Simulation summary

DFT (PBE) run on CdMnS2 (R3m) (remark: not the ground state) finished: ΔH_f = -0.6 eV/atom